We ran r2SCAN+rVV10 on Sc2BiTe (scandium bismuth telluride) (No. 57) (remark: 44% if the elements aren't told apart) and found that its share of the equilibrium shape on its main form of face is 24 %.
When Sn7VO16 (tin vanadium oxide) (No. 71) is calculated with r2SCANh, the formation energy is -1.96 eV per atom.